With B3LYP-D4/C-PCM with no outer waters, we obtain for [WO2(C6H5O3)(OH)(H2O)](aq) (distorted octahedral, singlet, ligand bound by 1 carbonyl O and 1 phenolic O; ligand, in any protonation state: maltolate) a highest harmonic vibrational frequency of 3822 1/cm. Calculations on [ZrF7]3- (solvent: water) (capped octahedral, singlet) with B3LYP-D4/C-PCM with no outer waters yield a highest harmonic vibrational frequency of 493 1/cm. Calculations on the aqueous [Al(C2O4)2(H2O)2]⁻ ion (octahedral, singlet, ligand bound by 4 carboxyl O; ligand, in any protonation state: oxalate) with B3LYP-D4/C-PCM with no outer waters yield a highest harmonic vibrational frequency of 3804 1/cm. Calculations on aqueous [CrCl6]³⁻ (octahedral, quartet) with B3LYP-D4/C-PCM with no outer waters yield a highest harmonic vibrational frequency of 264 1/cm. Calculations on aqueous [Hf(H2PO2)(OH)3(H2O)2] (distorted octahedral, singlet, ligand bound by 1 O; ligand, in any protonation state: hypophosphite) with B3LYP-D4/C-PCM with no outer waters yield a highest harmonic vibrational frequency of 3845 1/cm. With B3LYP-D4/C-PCM with no outer waters, we obtain for aqueous C2H3O2S⁻ (singlet, protonated at thiol S; ligand, in any protonation state: thioglycolate) a highest harmonic vibrational frequency of 3130 1/cm. Calculations on aqueous-phase [Al(C7H4O3)(H2O)4]+ (octahedral, singlet, ligand bound by 1 carboxyl O and 1 phenolic O; ligand, in any protonation state: salicylate) with B3LYP-D4/C-PCM with no outer waters yield a highest harmonic vibrational frequency of 3812 1/cm. Calculations on [CrO2(OH)2](aq) (tetrahedral, spin multiplicity 1) with B3LYP-D4/C-PCM with no outer waters yield a highest harmonic vibrational frequency of 3702 1/cm. With B3LYP-D4/C-PCM with no outer waters, we obtain for aqueous [RuF3(H2O)3]⁺ (octahedral, triplet) a highest harmonic vibrational frequency of 3763 1/cm. With B3LYP-D4/C-PCM with no outer waters, we obtain for [Ta(C3H6NO3)(OH)4](aq) (octahedral, singlet, ligand bound by 1 alcohol O and 1 carboxyl O, protonated at amine N; ligand, in any protonation state: L-serinate) a highest harmonic vibrational frequency of 3827 1/cm. Calculations on aqueous-phase [Ga(NO3)(OH)(H2O)4]+ (octahedral, singlet, ligand bound by 1 O; ligand, in any protonation state: nitrate) with B3LYP-D4/C-PCM with no outer waters yield a highest harmonic vibrational frequency of 3817 1/cm. Calculations on the Si(C2O4)(OH)4²⁻ ion in water solution (octahedral, singlet, ligand bound by 2 carboxyl O; ligand, in any protonation state: oxalate) with B3LYP-D4/C-PCM with no outer waters yield a highest harmonic vibrational frequency of 3834 1/cm. Calculations on aqueous [Sc(C2H5O7P2)(OH)(H2O)3]⁻ (distorted octahedral, singlet, ligand bound by 2 phosphoryl O, protonated at alcohol O and phosphoryl O; ligand, in any protonation state: 1-hydroxyethane-1,1-diphosphonate) with B3LYP-D4/C-PCM with no outer waters yield a highest harmonic vibrational frequency of 3844 1/cm. With B3LYP-D4/C-PCM with no outer waters, we obtain for the aqueous [WO2(C4H4O6)(OH)]⁻ ion (distorted octahedral, singlet, ligand bound by 1 alcohol O and 2 carboxyl O, protonated at alcohol O and carboxyl O; ligand, in any protonation state: L-tartrate) a highest harmonic vibrational frequency of 3786 1/cm. Calculations on aqueous-phase [VO2(C4H6O6)(H2O)3]+ (distorted octahedral, singlet, ligand bound by 1 carboxyl O, protonated at alcohol O ×2 and carboxyl O ×2; ligand, in any protonation state: L-tartrate) with B3LYP-D4/C-PCM with no outer waters yield a highest harmonic vibrational frequency of 3812 1/cm. Calculations on aqueous [Ti(C5H7NO4)(OH)2(H2O)] (distorted octahedral, singlet, ligand bound by 1 amine N and 2 carboxyl O; ligand, in any protonation state: L-glutamate) with B3LYP-D4/C-PCM with no outer waters yield a highest harmonic vibrational frequency of 3805 1/cm. Calculations on aqueous [Ru(C2H8N2)(H2O)4]³⁺ (octahedral, doublet, ligand bound by 2 amine N; ligand, in any protonation state: ethylenediamine) with B3LYP-D4/C-PCM with no outer waters yield a highest harmonic vibrational frequency of 3791 1/cm. With B3LYP-D4/C-PCM with no outer waters, we obtain for aqueous-phase [Fe(CH3N5)(OH)2(H2O)3]+ (distorted octahedral, sextet, ligand bound by 1 ring N, protonated at ring N; ligand, in any protonation state: 5-aminotetrazolate) a highest harmonic vibrational frequency of 3827 1/cm. With B3LYP-D4/C-PCM with no outer waters, we obtain for aqueous-phase [Cu(HS)(H2O)4]+ (square pyramidal, doublet; ligand, in any protonation state: sulfide) a highest harmonic vibrational frequency of 3835 1/cm. With B3LYP-D4/C-PCM with no outer waters, we obtain for the [Ru(NCS)(H2O)5]2+ cation in aqueous media (octahedral, doublet, ligand bound by 1 N; ligand, in any protonation state: thiocyanate) a highest harmonic vibrational frequency of 3786 1/cm. Calculations on the [Sn(NH3)2(H2O)2]2+ cation in aqueous media (distorted seesaw, singlet) with B3LYP-D4/C-PCM with no outer waters yield a highest harmonic vibrational frequency of 3814 1/cm. With B3LYP-D4/C-PCM with no outer waters, we obtain for CH3O3S⁻(aq) (singlet; ligand, in any protonation state: methanesulfonate) a highest harmonic vibrational frequency of 3170 1/cm. Calculations on aqueous [FeF(H2O)5]⁺ (octahedral, quintet) with B3LYP-D4/C-PCM with no outer waters yield a highest harmonic vibrational frequency of 3834 1/cm. With B3LYP-D4/C-PCM with no outer waters, we obtain for [Al(C3H2O4)(OH)(H2O)3](aq) (octahedral, singlet, ligand bound by 2 carboxyl O; ligand, in any protonation state: malonate) a highest harmonic vibrational frequency of 3852 1/cm.